Calculated properties

Crystal	Space group	Case	Functional	Remark	Result
HfSSe	Cm, no. 8	freestanding sheet, 1-layer-thick film	PBE+D3(BJ)	-	electron affinity χ 5.0 eV
In4Sb3As	P-43m	neutral As-on-In antisite, 32-atom cell	DFT-HSE06	doubtful	net spin magnetisation per cell 0.000 μB